Calculated properties

[LAK on r2SCAN geometries] amorphous In-Ga-Zn-O (In:Ga:Zn = 3:1:1), In atom (bonded to 5 O at 2.09 to 2.25 Å), quenched structure 3, no defects (remark: such values missed their lab check, which had only other elements; a learned potential made the glass): QCC C_Q for In-115 = -189 MHz
[HSE06 (partly with r2SCAN force constants) + T-matrix and Boltzmann transport] ZB InP, N-on-P substitution (N_P), BTE-RTA at 300 K, neutral defect density of 1e20 cm^-3 (remark: the same calculation in r2SCAN missed its lab check): phonon frequency at 50% thermal conductivity accumulation = 1.4 THz, phonon mean free path Λ corresponding to a normalized cumulative thermal conductivity of 50% = 660 nm
[GGA-PBEsol] Y adatom on Al/Y-terminated D019 Al3Y(0001), unreconstructed surface (remark: the same calculation in r2SCAN missed its lab check on pure metals' adatoms; this ideal face wouldn't be stable in equilibrium): diffusion barrier Em = 1.66 eV, Arrhenius activation energy for diffusion (formation + migration), stoichiometric material at 300 °C = 2.17 eV, migration barrier counted from the lowest metastable state on its path = 0.84 eV
[rev-vdW-DF2] 5-atom Au cluster on hydroxylated α-Al2O3(0001), with 15.3 bridging OH per nm², most favorable adsorption geometry found, cluster unreacted with the surface (remark: the same calculation in r2SCAN+rVV10 missed its lab check; a larger cell may hold a lower, longer shape): binding energy per atom relative to isolated adatoms (positive = bound) = 1.24 eV, dissociation energy for loss of one atom as an isolated adatom = 1.02 eV, E_f/atom, referenced to the bulk metal = 1.32 eV, mean adsorption energy per atom relative to free atoms (positive = exothermic) = 2.06 eV, energy required to break up into separate 3- and 2-atom clusters on the surface = 1.05 eV
[B2GP-PLYP-D3(BJ)//ωB97X-D3(BJ)] gas-phase ion-pair formation e⁻ + SnHEt → SnEt⁺ + H⁻ + e⁻ (remark: not checked against measurements): 0 K thermochemical limit for the reaction = 8.66 eV
[r²SCAN] diamond cubic Si (Fd-3m), Zn on Si's site next to interstitial Li, charge -1, C3v symmetry, atom: the defect's Li, with 1 Zn and 9 Si as neighbours: Einstein wavenumber ν̃_E in the stiffest direction with the remaining atoms held fixed = 434 cm⁻¹, ν̃_E (intermediate-stiffness axis, all other atoms fixed) = 383 cm⁻¹, Einstein wavenumber along the softest principal axis (all other atoms fixed) = 381 cm⁻¹, highest local vibrational mode (LVM) frequency with only this atom allowed to move (64-site supercell, single-k-point sampling) = 442 cm⁻¹
[DD-PBE0] fluorine incorporated in place of oxygen in an amorphous In-Zn-O network (In-to-Zn ratio of 1 to 5), EF − E_CBM = 0, vs. ½F2 and ½O2 (remark: a learned potential made the glass; not checked against measurements): standard deviation of the defect formation energy across sites (q = +1) = 0.34 eV
[B3LYP-D4/C-PCM] aqueous [PH(O)2-OCH2CH3]⁻, before reaction begins at the bond denoted by the dash: r(P–O_leaving) = 1.625 Å